Relaxed structures from a DFT study of an O vacancy near the interface of Al2O3/SiO2 on Si(001)

They can include metastable forms and reference structures, such as a clean host or a free molecule. Learned potentials proposed many of the starting structures, and made any amorphous part.

A periodic cell (Al84H8O237Si236, charge -1, net moment 1 μB), relaxed in HSE06:
565
Lattice="10.8885 10.8885 0 -10.8885 10.8885 0 -0.3053 0.1939 35.7492" pbc="T T T"
Si -3.938 17.831 0.01
Si -3.803 7.076 0.103
Si 1.049 6.558 0.302
Si 1.011 17.437 0.289
Si 9.13 9.254 0.36
Si -1.65 9.37 0.415
Si 6.599 12.003 0.442
Si -4.315 12.057 0.421
Si -7.287 14.456 0.548
Si -1.06 4.271 0.553
Si -6.589 9.946 0.572
Si 4.327 9.904 0.599
Si -8.893 12.682 0.628
Si 3.592 14.435 0.561
Si -1.106 15.172 0.579
Si 1.989 12.666 0.651
Si -5.419 8.156 1.541
Si 2.684 5.436 1.634
Si -2.729 5.52 1.622
Si 5.511 8.127 1.584
Si 2.665 16.319 1.615
Si -2.765 16.442 1.647
Si -0.064 19.065 1.641
Si -0.007 8.205 1.659
Si 5.434 13.595 1.748
Si 0.145 2.71 1.781
Si 8.124 10.835 1.77
Si -2.758 10.913 1.762
Si -5.466 13.616 1.766
Si 0.14 13.617 1.782
Si -8.045 11.024 2.029
Si 2.869 11.016 2.036
Si -6.798 6.807 2.924
Si -1.323 1.341 3.025
Si -4.072 4.14 2.998
Si 4.097 6.821 2.95
Si -1.315 12.263 3.049
Si -4.064 15.035 3.016
Si 1.335 20.422 3.037
Si -1.367 6.852 3.057
Si -4.109 9.505 3.061
Si 1.369 9.546 3.074
Si 6.753 9.493 3.106
Si -1.375 17.713 3.08
Si 1.4 4.139 3.151
Si 1.401 15.031 3.158
Si -6.68 12.341 3.326
Si 4.224 12.339 3.335
Si -2.688 2.751 4.359
Si -5.443 5.486 4.368
Si -0.016 5.48 4.444
Si -8.145 8.162 4.354
Si -2.715 8.2 4.431
Si 2.754 8.16 4.383
Si -10.883 10.897 4.43
Si 0.01 10.907 4.436
Si -2.692 13.65 4.378
Si -5.445 16.371 4.382
Si -2.716 19.08 4.445
Si -5.372 10.858 4.527
Si -8.123 13.707 4.542
Si 2.773 13.71 4.537
Si -0.008 16.37 4.461
Si 5.525 10.871 4.558
Si -1.36 4.093 5.785
Si -4.082 6.831 5.762
Si 1.385 6.829 5.772
Si -6.804 9.513 5.791
Si 4.09 9.519 5.811
Si -1.349 9.557 5.796
Si -9.517 12.277 5.789
Si -3.997 12.27 5.793
Si 1.379 12.285 5.793
Si 6.894 12.288 5.805
Si -1.356 14.986 5.799
Si -6.755 15.055 5.844
Si 4.138 15.059 5.84
Si -4.083 17.714 5.776
Si 1.397 17.717 5.772
Si -1.352 20.441 5.799
Si -2.719 5.474 7.13
Si 0.028 8.191 7.129
Si -8.153 10.908 7.134
Si 2.735 10.912 7.142
Si -5.387 13.632 7.128
Si 5.507 13.648 7.135
Si -2.719 16.362 7.141
Si 0.035 19.081 7.127
Si 0.021 2.747 7.161
Si 2.737 5.5 7.176
Si -5.427 8.174 7.16
Si 5.465 8.174 7.171
Si -2.675 10.922 7.179
Si 8.219 10.927 7.18
Si 0.025 13.638 7.167
Si 2.749 16.394 7.178
Si -1.313 1.379 8.536
Si -4.067 4.13 8.505
Si 1.387 4.119 8.528
Si -6.792 6.847 8.544
Si -1.333 6.831 8.487
Si 4.089 6.845 8.541
Si -9.499 9.541 8.493
Si -4.052 9.548 8.515
Si 1.386 9.542 8.493
Si 6.84 9.552 8.517
Si -6.766 12.275 8.47
Si -1.313 12.265 8.534
Si 4.125 12.282 8.471
Si -4.069 15.006 8.5
Si 1.392 15.012 8.528
Si -1.328 17.722 8.489
Si -2.684 2.783 9.829
Si -2.685 13.666 9.829
Si -5.446 5.465 9.878
Si 0.027 5.504 9.886
Si -8.155 8.208 9.893
Si -2.669 8.188 9.877
Si 2.73 8.207 9.892
Si -10.84 10.875 9.866
Si -5.451 10.894 9.852
Si 0.044 10.873 9.867
Si 5.439 10.898 9.851
Si -8.092 13.647 9.854
Si 2.799 13.652 9.855
Si -5.451 16.346 9.869
Si 0.031 16.394 9.887
Si -2.665 19.08 9.877
Si -9.433 12.23 11.15
Si 1.454 12.233 11.145
Si -4.078 12.305 11.119
Si 6.812 12.309 11.119
Si -1.342 4.131 11.212
Si -4.073 6.826 11.194
Si -1.342 15.019 11.208
Si -4.074 17.711 11.184
Si 1.384 6.868 11.287
Si -6.799 9.54 11.264
Si -1.27 9.505 11.271
Si 4.089 9.541 11.259
Si -6.796 15.03 11.29
Si 4.095 15.033 11.292
Si 1.387 17.758 11.288
Si -1.266 20.395 11.272
Si 0.119 2.74 12.422
Si -2.691 10.969 12.418
Si 8.199 10.971 12.417
Si 0.118 13.629 12.421
Si -2.745 5.481 12.569
Si -5.426 8.144 12.588
Si 5.461 8.142 12.58
Si -8.162 10.905 12.622
Si 2.726 10.908 12.616
Si -5.377 13.634 12.553
Si 5.513 13.635 12.554
Si -2.747 16.369 12.563
Si 2.716 5.521 12.688
Si 2.718 16.412 12.691
Si 0.076 8.173 12.768
Si 0.08 19.063 12.769
Si -1.288 1.435 13.704
Si 6.854 9.621 13.744
Si -1.289 12.324 13.702
Si -4.033 9.624 13.752
Si 1.285 4.084 13.937
Si -6.772 12.305 13.876
Si 4.116 12.304 13.874
Si 1.285 14.973 13.936
Si -4.027 4.072 13.967
Si -1.394 6.727 14.023
Si -4.028 14.962 13.965
Si -1.394 17.615 14.015
Si -6.733 6.829 14.104
Si 4.153 6.83 14.098
Si -9.436 9.618 14.174
Si 1.45 9.622 14.165
Si -2.227 3.054 15.087
Si -2.51 8.508 15.095
Si -5.488 10.815 15.114
Si 5.4 10.812 15.108
Si -2.228 13.944 15.085
Si -2.511 19.395 15.087
Si -0.556 4.854 15.215
Si -0.331 10.826 15.223
Si 10.558 10.824 15.223
Si -7.971 13.841 15.177
Si 2.918 13.841 15.176
Si -0.558 15.743 15.211
Si -5.643 15.993 15.341
Si 5.247 15.991 15.344
Si -7.695 8.546 15.438
Si 3.187 8.549 15.428
O -1.285 9.523 15.383
O -1.287 20.411 15.379
O -6.511 9.64 15.607
O 4.377 9.636 15.603
O -6.868 14.958 15.607
O 4.021 14.957 15.608
H -4.842 11.422 16.304
H 6.048 11.417 16.298
O -2.598 13.112 16.473
O 8.29 13.11 16.473
H -0.167 5.165 16.619
O -3.176 8.345 16.587
O 7.712 8.34 16.579
O -8.555 13.252 16.584
O 2.331 13.252 16.583
H -0.171 16.057 16.615
O -0.455 0.654 16.696
O -0.454 11.545 16.695
O -5.09 16.256 16.848
O -5.087 5.363 16.85
O -7.963 8.173 17.03
O 2.903 8.183 17.018
Si -1.7 12.225 17.504
Si 9.187 12.223 17.505
Si -2.803 7.83 18.045
Si -2.804 18.717 18.038
O -3.004 6.249 18.06
O -3.004 17.136 18.056
O -7.045 10.403 18.244
O 3.836 10.408 18.239
Si -8.305 13.266 18.169
Si 2.58 13.268 18.167
Si -4.38 5.421 18.287
Si -4.381 16.311 18.284
Si -7.626 8.902 18.432
Si 3.25 8.908 18.42
O -2.567 11.173 18.353
O 8.321 11.171 18.353
O -1.068 2.431 18.512
O -6.735 12.893 18.539
O 4.15 12.896 18.538
O -1.067 13.32 18.513
O -1.31 8.069 18.624
O -1.313 18.957 18.62
O 2.31 14.723 18.848
O 2.313 3.831 18.851
O -9.253 12.178 18.885
O 1.632 12.182 18.885
O -3.943 4.022 18.968
O -3.948 14.91 18.964
O -3.802 8.653 19.145
O 7.083 8.654 19.132
O -9.041 9.033 19.233
O 1.84 9.042 19.231
Si -6.554 11.49 19.315
Si 4.33 11.492 19.311
O -5.204 6.155 19.418
O 5.686 6.156 19.418
O -6.677 8.26 19.518
O 4.201 8.251 19.492
Al -3.28 10.364 19.692
Al 7.604 10.36 19.69
O -5.049 11.127 19.894
O 5.836 11.127 19.89
Al 5.732 7.74 20.043
Si -0.937 2.714 20.069
Al -5.147 7.732 20.059
Si -0.938 13.605 20.069
Si -1.212 18.912 20.248
O 0.103 3.911 20.281
Si 1.717 4.032 20.348
Si -1.209 8.027 20.251
O 0.101 14.803 20.281
Si 1.716 14.923 20.346
Si -3.813 3.801 20.564
O 9.169 9.548 20.621
O -1.713 9.552 20.622
Al -9.346 11.912 20.58
Al 1.542 11.914 20.58
Si -3.817 14.69 20.561
O -2.347 3.089 20.748
O -7.394 11.594 20.747
O 3.492 11.595 20.745
O -2.35 13.98 20.744
O -0.341 1.328 20.817
Si 1.565 8.778 20.771
O -0.341 12.221 20.82
Si 1.563 19.666 20.772
O -1.962 6.803 20.891
O 0.263 7.891 20.861
O 2.157 16.309 20.948
O -1.961 17.684 20.885
O 0.259 18.781 20.859
O 2.157 5.417 20.951
O -4.982 13.704 21.031
O 5.909 13.705 21.033
O 2.147 2.668 21.242
O 2.148 13.561 21.241
O -3.087 11.354 21.296
O 7.799 11.354 21.291
Al -4.645 12.073 21.416
Al 6.242 12.072 21.413
O -9.499 10.271 21.491
O 1.388 10.272 21.492
O -3.725 5.043 21.632
Al 9.486 10.977 21.646
O -3.731 15.93 21.631
O -4.836 7.998 21.741
O 6.039 8.034 21.717
Al -1.399 10.98 21.65
O 2.535 8.149 21.92
O 2.53 19.037 21.924
Al -2.085 16.511 22.148
Al -2.082 5.628 22.154
Al 2.859 6.384 22.171
Al -7.338 12.812 22.235
Al 3.551 12.816 22.233
Al 2.862 17.274 22.167
O 4.48 5.823 22.506
O 4.483 16.715 22.502
O -5.737 12.047 22.789
O 5.148 12.048 22.786
O -1.027 4.525 22.891
O -1.036 15.403 22.89
Al -4.622 5.953 23.05
Al -8.531 9.928 23.057
Al 2.353 9.934 23.058
Al -4.624 16.828 23.055
Al -5.312 8.632 23.247
Al 5.57 8.637 23.233
O 10.004 10.884 23.249
O -0.886 10.884 23.254
O -8.293 11.713 23.374
O 2.592 11.719 23.371
O -2.82 6.441 23.547
O -6.834 9.546 23.507
O 4.047 9.549 23.515
O -7.535 14.049 23.544
O 3.357 14.054 23.543
O -2.821 17.328 23.54
O 2.331 5.831 23.776
O 2.338 16.723 23.773
Al 4.01 4.763 23.93
Al 4.016 15.658 23.927
O -4.486 9.995 24.098
O 6.402 9.998 24.085
O -5.012 15.419 24.065
O 5.882 15.43 24.064
O 0.507 2.471 24.247
Al -5.956 10.998 24.166
Al 4.934 11 24.164
O -5.085 7.274 24.291
O 5.802 7.275 24.272
O 0.506 13.357 24.252
Al -0.768 3.746 24.375
Al -0.768 14.634 24.376
Al -0.698 1.163 24.484
O -0.144 7.534 24.46
Al -0.698 12.049 24.492
Al -8.681 13.078 24.522
Al 2.209 13.082 24.519
O -0.138 18.427 24.453
O -9.211 9.427 24.614
O 1.671 9.429 24.611
Al 1.041 6.286 24.841
Al -1.875 7.208 24.791
Al 1.049 17.181 24.835
Al -1.871 18.102 24.776
O -1.92 2.368 24.898
O -1.92 13.254 24.907
O -2.046 8.947 25.027
O -2.043 19.84 25.013
Al -0.133 9.268 25.229
Al -0.131 20.161 25.224
O -0.057 4.976 25.416
O -0.045 15.868 25.404
Al 7.337 9.63 25.54
Al -3.553 9.627 25.554
O 4.098 4.705 25.704
Al -7.748 9.4 25.69
Al 3.142 9.397 25.68
O -6.727 10.95 25.743
O -0.103 11.048 25.735
O 4.164 10.953 25.742
O -10.988 11.053 25.729
O 4.105 15.612 25.703
Al -4.953 15.139 25.801
Al 5.938 15.144 25.8
O -7.119 7.784 25.923
O 3.761 7.777 25.905
Al -5.481 7.204 26.019
Al 5.402 7.205 26.001
O -5.101 13.201 25.985
O 5.79 13.208 25.976
Al -3.244 13.021 26.227
Al 7.646 13.025 26.217
O -8.217 13.067 26.224
O 2.677 13.071 26.219
O -3.173 11.127 26.324
O 7.712 11.134 26.306
O -3.274 3.933 26.378
O -3.278 14.817 26.385
O 1.493 6.559 26.525
O -2.034 6.749 26.512
O 1.512 17.445 26.518
O -2.028 17.641 26.491
O -4.638 8.671 26.633
O 6.24 8.677 26.608
O -4.593 5.854 26.719
O -4.595 16.745 26.689
Al -6.559 12.611 26.837
Al 4.336 12.612 26.829
O -0.141 9.062 27.032
O -0.144 19.959 27.027
Al 0.282 5.352 27.202
Al 3.337 15.591 27.25
Al 0.295 16.239 27.19
Al 3.332 4.695 27.254
Al -2.897 5.387 27.324
O -8.391 9.215 27.341
O 2.502 9.213 27.332
Al -2.896 16.285 27.307
Al 2.628 7.449 27.546
Al -10.704 10.998 27.471
Al 0.191 10.989 27.475
O 1.66 15.111 27.545
O 1.65 4.226 27.556
Al 2.635 18.339 27.55
O -0.049 2.07 27.715
Al -1.282 7.931 27.72
O -0.047 12.951 27.726
Al -1.286 18.821 27.705
O -1.229 4.514 27.819
O -1.204 15.396 27.796
Al 1.672 2.421 27.89
O 3.903 6.212 27.945
Al 1.674 13.304 27.876
O -2.758 12.794 27.966
O 8.128 12.797 27.956
O -6.707 14.203 28
O 4.198 14.216 27.991
O 3.911 17.101 27.962
Al -2.743 10.965 28.075
Al 8.14 10.962 28.056
O -9.111 11.471 28.075
O 1.788 11.467 28.067
O -2.692 8.905 28.24
O 8.191 8.923 28.202
Al -1.41 2.865 28.448
Al -4.473 8.766 28.439
Al 6.409 8.766 28.414
O -6.515 11.587 28.406
O 4.375 11.607 28.405
Al -1.409 13.76 28.445
O -0.315 6.621 28.472
Al -7.849 10.36 28.513
Al 3.055 10.356 28.504
O -0.3 17.517 28.451
O -1.083 10.824 28.718
O 9.795 10.838 28.712
O -6.24 9.028 28.893
O 4.647 9.062 28.873
O -4.207 10.714 28.998
O 6.685 10.726 28.991
O -2.781 16.677 29.22
O -2.793 5.758 29.33
O -4.835 7.139 29.428
O 6.045 7.147 29.357
O 2.328 7.247 29.412
O 2.329 18.135 29.416
Al -0.971 16.209 29.628
O 2.269 2.736 29.683
Al -0.964 5.314 29.665
Al -6.744 6.732 29.688
Al 4.148 6.723 29.674
Si -5.408 11.587 29.707
Si 5.486 11.594 29.703
O 2.274 13.625 29.667
Al -6.841 14.166 29.785
Al 4.05 14.16 29.767
O -1.505 3.57 30.064
O -1.531 14.485 30.052
O 0.827 4.857 30.246
O -8.042 9.884 30.221
O 2.851 9.891 30.218
O -5.521 13.091 30.213
O 5.374 13.101 30.215
O 0.825 15.744 30.218
O 4.101 5.028 30.405
Si -0.916 10.775 30.37
Si 9.956 10.755 30.363
O 4.122 15.911 30.429
Si -3.777 17.32 30.378
Si -3.761 6.471 30.463
Si -6.558 9.239 30.522
Si 4.339 9.246 30.509
O -10.318 11.045 30.703
O 0.586 11.062 30.716
Al 1.238 17.6 30.739
O -1.244 20.12 30.729
Al 1.263 6.707 30.754
O -1.222 9.255 30.762
Si 1.417 3.466 30.947
O -5.725 10.555 30.943
O 5.168 10.564 30.938
O 8.957 11.843 30.908
O -1.933 11.864 30.881
Si 1.396 14.347 30.917
O -0.603 6.663 30.979
O -0.621 17.538 30.956
O 4.368 7.817 31.148
O -6.537 7.816 31.178
O -3.036 18.484 31.222
O -3.008 7.633 31.282
Al -1.417 2.519 31.489
Al -9.184 10.11 31.532
Al 1.722 10.122 31.54
Al -1.447 13.432 31.48
O -4.305 16.354 31.535
Si -1.464 7.916 31.587
Si -1.505 18.782 31.558
O -4.296 5.597 31.723
O 0.277 13.589 31.717
O 0.3 2.701 31.751
O 2.758 3.623 31.913
O 2.723 14.5 31.905
O 1.182 19.317 31.95
Si 3.445 5.107 32
O 2.271 6.149 32.039
O 1.203 8.436 31.959
Si 3.394 15.977 31.983
O 2.247 17.038 32.027
O -2.538 2.848 32.705
O -8.296 10.924 32.744
O -2.526 13.731 32.73
O 2.618 10.921 32.757
O 4.548 5.356 33.098
O -1.049 8.034 33.145
O 4.472 16.202 33.124
O -1.084 18.919 33.113
Si -4.722 16.62 33.226
Si -4.829 5.543 33.291
Si 0.521 8.356 33.474
Si 0.48 19.243 33.459
O -4.262 4.257 34.032
O 0.646 9.873 34.007
O -4.193 15.285 33.992
O 0.614 20.763 33.99
Si -3.147 3.096 34.126
Si -3.174 14.058 34.12
Si -8.904 10.761 34.206
Si 2.02 10.753 34.224
O -4.557 6.77 34.33
O 1.094 18.233 34.547
O 1.135 7.343 34.559
O 7.005 12.725 34.824
O -3.979 12.814 34.792
O 1.574 12.142 34.912
O -9.342 12.15 34.896
H -7.228 14.895 34.883
H 3.629 14.853 34.888
H 9.372 10.199 34.964
H -1.426 10.289 34.997
O -1.954 3.6 35.079
O -7.908 9.823 35.081
O 3.003 9.805 35.1
O -1.982 14.451 35.133
O 7.775 8.346 35.5
O -3.014 8.441 35.582
O -0.351 5.593 35.691
O -5.75 11.148 35.727
O 5.144 11.129 35.732
O -0.377 16.465 35.683
